formula  space group  theory  remark  result
W-Mn compound W6Mn7  R-3m  DFT-r2SCAN  metallic, and in good metals electrons carry most of the heat  bulk over shear modulus 1.45; longitudinal sound speed 5.08 km/s; transverse sound speed 3.05 km/s; mean sound speed 3.37 km/s; Debye temperature 419 K; minimum lattice thermal conductivity 1.1 W/(m K)
Y3Ir8B6  Fmmm  DFT-r2SCAN  -  theoretical band gap 0.0 eV